First-principles data

compound	symmetry	case	method	remark	average electron effective mass [m0]	experiment
beta-H2CdO2	-	-2.4% equibiaxial strain in (0001)	PBE+D3(BJ)	-	0.32	-
GaP	-	-	DFT-PBE	-	0.32	electron mass 0.35 m_e (zincblende)
InAlN2	R3m	+1.5% equibiaxial strain in (0001)	revPBE+D3(BJ)	-	0.14	-
ScInSi2O7	C2	-	DFT-PBEsol	-	0.52	-
diamond (C)	-	ε_[001] = -0.8%, uniaxial	PBE+D2	-	0.40	unstrained C (diamond, Fd-3m): electron mass 0.386 m_e (single crystal, conductivity, time-resolved cyclotron resonance)
t-ZrO2	-	uniaxial ε_[110] = +3%, ε_⊥ = 0	DFT-PBEsol	-	0.74	-
ZnSe	-	-	PW91	-	0.09	electron mass 0.17 m_e (cubic)
InP	-	ε_[001] = -3%, uniaxial	rev-vdW-DF2	doubtful: the gap is so narrow that the bands may be inverted	0.03	unstrained InP (zincblende, F-43m): electron mass 0.077 m_e (300 K)